Simulation summary

| Formula | System | Theory | Remark | Result |
|---|---|---|---|---|
| free-standing (101) slab of polar orthorhombic (Pca21) Hf₀.₅Zr₀.₅O₂ with 6 cation layers | polar axis c, Hf and Zr in alternate planes, 1×2 cell, with 1 × (O²⁻ added on the positive face and O²⁻ taken off on the negative face) per 74 Å² cell | HSE06 on r2SCAN+rVV10 geometries | not checked against measurements; the k-mesh can miss a band edge | electron affinity (from the bulk band edge, polarization's positive face) 2.22 eV; electron affinity (from the bulk band edge, polarization's negative face) 1.56 eV |
| free-standing (1̄11) slab of monoclinic (P21/c) ZrO₂ with 5 cation layers | with 4 × (O replaced by 2 F) on each face per 44 Å² cell | r2SCAN+rVV10 | not checked against measurements; the k-mesh can miss a band edge | electron affinity (from the bulk band edge, mean of both faces) 5.62 eV |